{"formula": "wurtzite ZnO(10-10) bearing 11.9 F per nm² after fluorination", "case": "surface Zn atom (bonded to 2 O and F, and to Cl of the adsorbate; 1.2 Å below the adsorbate-free surface's top heavy atom) beside reacted SiMe3Cl (split into C3H9Si (on F) and Cl (on Zn)), areal coverage of 0.75 per square nanometer", "xc": "HSE06 ΔSCF on r2SCAN+rVV10 geometries", "remark": "its lab check passed, but had no case like this; the surface is metastable, as it has a lower form; other products may be lower", "ΔE_B(Zn 2p3/2) relative to the substrate line [eV]": 0.24}